optB88-vdW//rev-vdW-DF2 gives the reaction Ru(cyclo[CCHCHCHCH])* → Ru* + cyclo[CCHCHCHCH]* on Ru/Si-terminated CsCl-type RuSi(110) precovered with 14.4 Si per nm² (0.97 nm² cell) (remark: the same calculation in rev-vdW-DF2 missed its lab check on clean surfaces' barriers; the surface itself rearranges; the layer rearranges into a higher form than its reference, and a lower one may exist; an adsorbed state may be short-lived; only an estimate, as no saddle converged) a forward activation barrier from the adsorbed reactant of 1.93 eV.
optB88-vdW on rev-vdW-DF2 geometries predicts that an ordered monolayer of the alkyne C20H38 (R-C≡CH → RCC* + ½ H2, R = octadecyl) on pristine NiAl(110) (remark: not checked against measurements; a small difference, which magnifies errors) has a differential reaction energy per molecule from 3.46 to 4.33 molecules/nm² (negative = favorable) of -3.7 eV.
PBEsol on HSE06 geometries gives a defect pair of an Y atom occupying a Hf lattice site and a Sr atom occupying a Hf lattice site in ordered Hf₀.₅Zr₀.₅O₂ (space group Pc) (polar orthorhombic phase, Hf and Zr in alternate (001) planes, charge 0, spin 1/2, about C1 symmetry, nucleus: O with 2 Zr at 2.11 to 2.13 Å, 1 O at 2.30 Å and 1 Sr at 2.45 Å, with the most spin) (remark: a lower, rearranged state exists) an isotropic part of the ¹⁷O hyperfine tensor of -29.6 MHz, a ¹⁷O anisotropic hfi parameter (A∥ − a)/2 of -79.8 MHz, a ¹⁷O nuclear quadrupole coupling e²Qq/h of -8.28 MHz and a Voronoi spin population of the atom of 0.526 electrons.
HSE06 gives S on As's site with added H near the interface of Al2O3 on As-terminated In0.5Ga0.5As(001) (4.0 Å into the In0.5Ga0.5As from interface 1, the upper As-terminated (001) face of In0.5Ga0.5As against Al2O3) (remark: one site in one model; its depth differs with its charge; not checked against measurements) a H binding energy (positive if bound) relative to interstitial H 9.1 Å into In₀.₅Ga₀.₅As, Fermi level at the In₀.₅Ga₀.₅As VBM of 0.13 eV.
ωB97M-V/C-PCM//B3LYP-D4 predicts that Ta–N bond cleavage in TaO(OH)₂-NHTaO(OH)₂ (a cluster model of an oxidized tantalum nitride surface) by H₃PO₄ in aqueous solution (3 further explicit waters, etchant at 1 mol/L, a path on which the metal first binds the new group) (remark: this method missed its lab check; no saddle was found, so a constrained structure stands in for it; includes the metal's uptake of water; the metal may hold too few waters; forms with a further bridge, which can be much lower, were left out) has a ΔG‡ for Ta-N bond cleavage via TS3 measured from the separated reactants at 25 °C of -143.6 kJ mol⁻¹.
r2SCAN molecular dynamics predicts that the recoil ejection of Ga from the surface of reconstructed clean β-Ga₂O₃(010) (kick 25° from the outward normal at a random open azimuth to the Ga atom, which has 4 Ga-O bonds to the surface and lies 0.29 Å below the highest atom, 1.37 nm² cell at 0 K) (remark: not checked against measurements; a weaker kick sends it skimming sideways, and might free it in the end; from the kinematics of one elastic head-on hit from behind, so not a sputtering threshold) has a minimum incident He ion energy to reach the recoil threshold of 72.3 eV, a minimum incident Ne ion energy to reach the recoil threshold of 21.3 eV, a minimum incident Ar ion energy to reach the recoil threshold of 16.0 eV, a minimum incident Kr ion energy to reach the recoil threshold of 15.0 eV, a minimum incident Xe ion energy to reach the recoil threshold of 16.4 eV and an electron energy Ee required to produce the threshold recoil in a head-on elastic collision of 351 keV.
harmonic transition-state theory on r2SCAN+rVV10//rev-vdW-DF2 gives the surface reaction SiH₃Cl* → SiH₂Cl* + H* on silicon-terminated tetragonal MoSi₂(112) precovered with 4.0 N(CH₃)₂/nm² (1.24 nm² cell) (remark: the same calculation in rev-vdW-DF2 missed its lab check on clean surfaces' barriers) a log10 of the forward rate coefficient in s⁻¹ at 200 °C of 4.4, a log10 of the forward rate coefficient in s⁻¹ at 300 °C of 5.6, a log10 of the forward rate coefficient in s⁻¹ at 400 °C of 6.4, a common logarithm of the rate constant of the back reaction in s⁻¹ per site, at 300 °C and unit coverages of 2.0 and a common logarithm of the reaction probability per surface collision from the gas phase at 300 °C, layer blocking not included of -7.1.
LC-ωPBE-D3(BJ)/SMD//B3LYP-D4 predicts that the reaction SiF₃-OHf(OH)₃ + HF (aqueous Si–O cleavage, Hf silicate cluster model) (3 further explicit waters, etchant at 1 mol/L, associative path) (remark: this method missed its lab check; the change with temperature is unreliable; the metal has fewer neighbors than in many solids, so may react far more easily than its film; the metal may hold too few waters; forms with a further bridge, which can be much lower, were left out) has a lg(k/s⁻¹) per bond from Eyring theory at 80 °C and c(etchant) = 1 mol/L of 6.9.
ωB97M-V//r2SCAN+rVV10 gives SiMe4 adsorbed on bare bixbyite In2O3(111) (coverage 0.56 per nm², intact) (remark: not checked against measurements) an Ead (negative values indicate attraction to the surface) of -0.75 eV.
r2SCAN+rVV10 gives wurtzite AlN with B on 4.17% of the cation sites and Lu on 4.17% of the cation sites (stress-free, one quasi-random Al44B2Lu2N48 cell, uniform polarization reversal through the layered hexagonal structure) a volume per cation at the transition state of 19.68 Å3, a c/a at the transition state of 1.292 and a theoretical VBM–CBM gap (at the transition state) of 3.4 eV.
B3LYP-D4/C-PCM gives TS1, in water, for the OH⁻ anion, accompanied by N(CH₃)₄⁺, cleaving the Ge-Si bond of Ge(OH)₃-SiH₃ (SiGe cluster model) (3 further explicit waters, etchant at 1 mol/L, its parts already together, associative path; at this point: Ge-O forms) a Ge–Si_LG distance (LG: leaving group) of 2.383 Å, an absolute value of the imaginary frequency of 83 cm-1, an incipient Ge–O bond length of 2.567 Å and a ∠(incoming group···central atom–leaving group) of 76 deg.
r2SCAN+rVV10//rev-vdW-DF2 gives H loss from cyclo[CH(O)CHCHCHCH]* to the surface, giving cyclo[CCHCH(O)CHCH]* + H*, on Rh(100) (remark: the same calculation in rev-vdW-DF2 missed its lab check) a forward activation barrier from the adsorbed reactant of 0.90 eV.
HSE06 predicts that a Hf atom occupying a La lattice site in bixbyite La₂O₃ (on the 8a site with 6 O neighbours at a mean 2.45 Å) has a nearest-neighbour Hf–O distance, charge state +1 of 2.16 Å, an off-center distance of the Hf dopant, charge state +1 of 0.00 Å, a nearest-neighbour Hf–O distance, charge state 0 of 2.11 Å and an off-center distance of the Hf dopant, charge state 0 of 0.01 Å.
DD-r2SCAN gives O on C's site next to Sc on Si's site in 4H-SiC (space group P63mc) (on the hexagonal site of C and the quasi-cubic site of Si, net spin 0 μB at charge +1 and 1 μB at charge 0) (remark: such values missed their lab check) a Franck–Condon energy EFC in final charge state +1, from the ground-state geometry of initial charge state 0 of 1.16 eV, a S (q = +1, from the q = 0 geometry) of 25, an energy of the effective phonon mode at charge +1, 1D configuration coordinate for the +1/0 transition of 44 meV, an energy of the effective phonon mode at charge 0, 1D configuration coordinate for the +1/0 transition of 40 meV and an emission FWHM at 0 K for hole capture in charge state 0 of 0.44 eV.
r2SCAN+rVV10 gives F₂ on W(110) precovered with 0.5 ML O in threefold hollow sites, (2×1) cell (coverage 0.88 per nm², reacted: split into 2 × F (on W), 1 F-F bond opened) a dispersion component of the adsorption energy from the nonlocal correlation functional of -0.22 eV.
DD-PBE0 on HSE06 geometries gives a defect pair of a W atom occupying a Hf lattice site and a Lu atom occupying a Hf lattice site in monoclinic HfO₂ (space group P2₁/c) (charge 0, spin 1/2, about C1 symmetry, nucleus: W with 7 O at 1.92 to 2.22 Å, part of the defect and with the most spin) (remark: transition-metal guests' couplings missed their lab check; the orbital term is left out, and may be large; the isotropic part lacks core polarization) an axial part b of the tungsten-183 hyperfine interaction (A∥ = a_iso + 2b) of 36.8 MHz.
ωB97M-V//ωB97X-D3(BJ) predicts that the gas-phase protolysis Mo(N(CH3)2)4 + (CH3)2NNH2 → Mo(CH3N(CH3)NH)(N(CH3)2)3 + HN(CH3)2 has an Eckart tunneling correction factor for the highest transition state at 100 °C of 2.7, an Eckart tunneling correction factor for the highest transition state at 200 °C of 1.8, an Eckart tunneling correction factor for the highest transition state at 300 °C of 1.5 and an Eckart tunneling correction factor for the highest transition state at 400 °C of 1.3.
RPBE on rescaled r2SCAN geometries predicts that an isolated 0.81 nm thick (101) slab of Al3 Hf1 (space group I4/mmm) (D022 structure, 9 atomic layers, both faces Al-terminated and cut 0.90 Å above the next Al layer, 300 K, current along [1-1-1]) (remark: not checked against measurements; partly reconstructed from the ideal cut) has a G_ball/W (ΔEF = -0.2 eV) of 4.47 G₀/nm, a G_ball/W (ΔEF = -0.1 eV) of 3.49 G₀/nm, a G_ball/W (ΔEF = +0.1 eV) of 3.24 G₀/nm and a G_ball/W (ΔEF = +0.2 eV) of 4.28 G₀/nm.
RPBE at r2SCAN's lattice predicts that a defect pair of the Cd vacancy and a P atom occupying a Te lattice site in sphalerite-type CdTe (charge -2, C3v symmetry) has a mean P–Cd distance over 3 neighbors of the defect P atom in a 64-site cell with one k-point of 2.528 Å.
harmonic transition-state theory on RPBE//rev-vdW-DF2 predicts that the reaction Ni(CH2CHCH2)2* → Ni(CH2CHCH2)* + CH2CHCH2* on Ni-terminated δ-Ni2Si(100) (axes b < a < c) precovered with 4.8 I per nm² (1.05 nm² cell) (remark: close to its periodic image, so may depend on the cell's size; the layer rearranges into a higher form than its reference, and a lower one may exist; may be too fast, as any rise to the separated fragments isn't counted; the reactant is unbound in this method, so this means little) has a log10 of the forward rate coefficient in s⁻¹ at 200 °C of 4.1, a log10 of the forward rate coefficient in s⁻¹ at 300 °C of 5.4 and a log10 of the forward rate coefficient in s⁻¹ at 400 °C of 6.4.
r2SCAN+rVV10//rev-vdW-DF2 gives the SiH(CH₃)₃* → Si(CH₃)₃* + H* step on the (0001) facet of Ru precovered with 1.3 hfac per nm² (1.59 nm² cell, hfac: hexafluoroacetylacetonate) (remark: the same calculation in rev-vdW-DF2 missed its lab check on clean surfaces' barriers; an adsorbed state may be short-lived; it may split as it lands; no saddle was found on the path) a peak energy of the proposed reaction pathway with respect to the adsorbed reactant of 0.05 eV.
PBEsol ΔSCF on r2SCAN+rVV10 geometries gives a C atom (bonded to 3 H and C; one of 8 alike) of intact adsorbed Ti(OiPr)4 on clean MgO(100) surface (coverage 0.57 per nm²) (remark: not checked against measurements) a core-level C 1s binding-energy shift (relative to C bonded to 3 H and C in gaseous Ti(OiPr)4) of -0.76 eV.
PBEsol on rescaled r2SCAN geometries predicts that the I–vacancy complex in Pt (space group Fm3̄m) (I next to 12 Pt, including the vacancy's formation, I taken from I2 gas) (remark: not checked against measurements; run without spin, though r2SCAN would give the crystal moments) has an energy of solution ΔE_sol (ZPE not included) of 2.00 eV and a ZPE-corrected solution energy (ZPE from r2SCAN) of 2.01 eV.
r2SCAN-D4/SMD//B3LYP-D4 gives the breaking of the Si-Ge bond in a cluster model of SiGe, SiF₃-Ge(GeH₃)₃, on reaction with OH⁻ in the aqueous phase (3 further explicit waters, etchant at 1 mol/L, associative path) (remark: this method missed its lab check; no saddle was found, so a constrained structure stands in for it) a Gibbs free energy of the first transition state (Si-O bond formation and H transfer) relative to the separated reactants at 25 °C of 36.0 kJ mol⁻¹.
r2SCAN on r2SCAN+rVV10 geometries predicts that a C atom (in C6H6N; bonded to H and 2 C, and to Si of the surface) of reacted aniline (split into C6H6N (on Si) and H (on N)) on bare β-Si3N4(10-10) (coverage 0.76 per nm²) (remark: other products may be lower) has a Q_Bader of C (ground state) of -0.41 e.
HSE06-D3(BJ)//r2SCAN+rVV10 with a ωB97M-V cluster correction predicts that the reaction CH3* → CH2* + H* (decomposition of an adsorbed fragment; the group's H moves to a surface C atom that is bonded to its site) at two bonded surface atoms (C-CH3 and bare C) on otherwise hydrogen-terminated diamond (110) (1.07 nm² cell) (remark: not checked against measurements) has a ΔE of -0.07 eV.
RPBE + a Boltzmann size-effect model gives Lu2Au2In (space group P4/mbm) (averaged over orientations, single crystal with fully diffuse surfaces) (remark: not checked against measurements; its bulk resistivity comes from a calculation that missed its lab check; the phonons aren't converged; the lattice has imaginary phonons at 295 K in one or more functionals) a line resistivity at 295 K (5 nm CD, aspect ratio 1) of 85.2 micro-ohm cm, a line resistivity at 295 K (10 nm CD, aspect ratio 1) of 64.4 micro-ohm cm, a line resistivity at 295 K (20 nm CD, aspect ratio 1) of 54.1 micro-ohm cm and a line resistivity at 295 K (50 nm CD, aspect ratio 1) of 48.2 micro-ohm cm.
PBEsol ΔSCF on HSE06 geometries predicts that an O atom (bonded to 1 H at 0.98 Å, 1 Si at 1.67 Å and 1 Zn at 2.13 Å; bonded to the added H; 0.1 Å into the amorphous InGaZnO4 from the interface) at an O vacancy with added H (charge +3; 0.6 Å into the amorphous InGaZnO4 from the interface) in a stack of amorphous SiO2 on amorphous InGaZnO4 (model 2) (remark: atoms' shifts narrowly missed their lab check; one small model of the interface; includes a wider rearrangement of the stack; atoms move off their sites; the passivant doesn't stay bonded at the defect) has an O 1s binding energy shift relative to the average inside the defect-free amorphous InGaZnO₄ of 3.22 eV, an oxygen 1s chemical shift excluding final-state screening, referred to the average photoemission line inside the amorphous InGaZnO₄ film without the defect of 1.83 eV and a final-state shift ΔEFS(O 1s) vs. the mean line inside a-InGaZnO₄ without the defect of 1.39 eV.
HSE06 on r2SCAN+rVV10 geometries predicts that antipolar orthorhombic (Pbca) ZrO2 with Sn on 6.25% of the cation sites (clamped to the polar phase's (111) plane at +2% biaxial strain, in its own lowest orientation, one quasi-random Zr30Sn2O64 cell) (remark: not checked against measurements) has a theoretical VBM–CBM gap (counting any defect levels) of 5.1 eV.
ωB97M-V//ωB97X-D3(BJ) predicts that the homogeneous gas reaction OsO₄ + CH₃OH → OsO₃(CH₃O)(OH) (addition route) (remark: not checked against measurements) has a ΔHr(T = 298 K) of 62.1 kJ mol⁻¹, a Gibbs free energy of reaction at 100 °C and 1 bar of 120.1 kJ mol⁻¹, a Gibbs free energy of reaction at 200 °C and 1 bar of 135.9 kJ mol⁻¹, a Gibbs free energy of reaction at 300 °C and 1 bar of 151.4 kJ mol⁻¹ and a Gibbs free energy of reaction at 400 °C and 1 bar of 166.8 kJ mol⁻¹.
HSE06 predicts that an As vacancy near the heterointerface of Al₀.₂₅Ga₀.₇₅As grown pseudomorphically on GaAs(001) (9.2 Å into the GaAs from interface 1, at a site bonded to 4 Ga) (remark: one site in one model; this method missed its lab check) has an effective correlation energy U for defect charge q = +2 of -0.32 eV, an effective correlation energy U for defect charge q = +1 of 0.98 eV and an effective correlation energy U for defect charge q = 0 of -0.15 eV.
RPBE predicts that the Σ99 (771)[1-10] symmetric tilt grain boundary in fcc Cu (pulled along its normal at 0 K with the lateral lattice held, 66-site bicrystal 2.5 Å across at its narrowest with boundaries 12 Å apart, 450 eV cutoff, strain counted from the clean bicrystal's length, tension positive) (remark: a lower structure of the boundary exists; not fully relaxed; a rearranged structure's, as it has already given way in part) has a normal traction at 21% strain of 10.4 GPa, a normal traction at 24% strain of 10.3 GPa and a normal traction at 27% strain of 10.6 GPa.